YbAl2Ge2(0001) slab (P-3m1, #164), 20.2-Å-thick slab | PET-OMat-S (machine-learned potential) | E_surf 0.82 J m⁻²
Ba2Pt6GeAs(10-10) slab (R-3m, #166), 7.7-Å-thick slab | DFT-HSE06 (remark: doubtful: it includes the strain energy of another functional's geometry) | E_surf 0.95 J m⁻²